Calculations on CO₂Zr₂ (C2/m, #12) with r2SCAN+rVV10 yield a cell volume per atom of 12.6 Å3/atom. With DFT (r2SCAN), we obtain for Lu₂MoO₅ (C2/m, #12) a calculated band gap of 0.14 eV. Calculations on BaCuTe₃Y (Cmcm, #63) with an optimally tuned hybrid (PBE-based) yield a short-range HFX fraction α_SR (tuned) of 35.7 % and a mean-square spread of the Wannier orbital chosen for optimal tuning of 3.21 Å². Calculations on the (011) surface of orthorhombic Ca2Si (Pnma) with DFT (r2SCAN) yield a γ_surf of 0.80 J m-2. Calculations on a (312) slab of Fe₄SiV₂Zn (P4/mmm, #123) with DFT (r2SCAN) yield a vacuum work function of 4.10 eV. With DFT (r2SCAN), we obtain for CsITe₃ (P4/nmm, #129) a cell volume per atom of 47.1 Å3/atom. Calculations on SmCuZnAs2 (P3m1) with HSE06 under pressure (with r2SCAN+U's cells and pressures) (remark: 4f levels left out) yield a HSE06 volume deformation potential of the minimum direct band gap of -1.25 eV. Calculations on Al2Te2S (P21/c) with r2SCAN+rVV10 yield a calculated minimum direct band gap of 2.32 eV. Calculations on Bi3O4 (P-1) with r2SCAN+rVV10 yield a crystal density of 9.46 g/cm³, an energy above the convex hull of competing phases of 29 meV/atom, a cohesive energy per atom of 3.97 eV per atom and a DOS(E_F) of 0.00 per eV per atom. With DFT (r2SCAN), we obtain for NiPd₂Zn (I4/mmm, #139) a cell volume per atom of 13.4 Å3/atom. With DFT (r2SCAN), we obtain for As₂Fe₂N₆Nb₂SSr₃Y₂ (I4/mmm, #139) a cell volume per atom of 17.1 Å3/atom. Calculations on InNbSn (P4/nmm, #129) with DFT (r2SCAN) yield a cell volume per atom of 22.0 Å3/atom. Calculations on La₂O₁₂Re₄Sr (Pmm2, #25) with hybrid DFT (HSE06) yield a magnetic moment per atom of 0.63 μ_B/atom. Calculations on a (111) slab of Ag₂S₃Te (Cc, #9) with r2SCAN+rVV10 yield a γ_surf of 0.44 J m-2. Calculations on FMnSe₃V (P1, #1) with r2SCAN+rVV10 yield a cell volume per atom of 20.2 Å3/atom. With r2SCAN+rVV10, we obtain for C₄N₅S₃ (P-1, #2) a magnetic moment per atom of 0.00 μ_B/atom.